DFT results

At the DFT-r2SCAN level, Ag2CuTaTe4 (space group P-42m) (at 6 GPa) shows a change in volume of -15.51 %. According to DFT-r2SCAN, trigonal AlIn2N3 (space group P-3m1) (P = 3 GPa) has a change in volume of -1.379 %. At the DFT-r2SCAN level, tetragonal AsGaS4 (space group I-4) (P = 3 GPa) shows a change in volume of -10.54 %. At the DFT-HSE06 level, trigonal K2Mg2O7Si2 (space group P-31m) (P = 4.5 GPa) shows a change in volume of -3.448 %. At the DFT-r2SCAN level, tetragonal CaIr2Ti2 (space group I4/mmm) (P = 7.5 GPa) shows a change in volume of -4.839 %. At the DFT-r2SCAN level, tetragonal Al2GaP2Sb (space group I-4m2) (P = 2 GPa) shows a change in volume of -2.482 %. According to r²SCAN+D3(BJ), rhombohedral BSe (boron monoselenide) (space group R-3m) (P = 1.5 GPa) has a change in volume of -3.727 %. At the DFT-HSE06 level, hexagonal sodium antimonide (space group P6_3/mmc) (P = 8 GPa) shows a change in volume of -20.52 %. At the DFT-r2SCAN level, tetragonal Co2MnPd (space group P4mm) (P = 6 GPa) shows a change in volume of -3.447 %. At the DFT-r2SCAN level, rhombohedral Ga4InSb5 (space group R3m) (P = 6 GPa) shows a change in volume of -9.065 %. According to HSE06+D3, tetragonal XeF2 (xenon difluoride) (space group I4/mmm) (P = 4 GPa) has a change in volume of -20.54 %. At the DFT-r2SCAN level, ScBiSbInO6 (space group R3) (at 4 GPa) shows a change in volume of -7.286 %.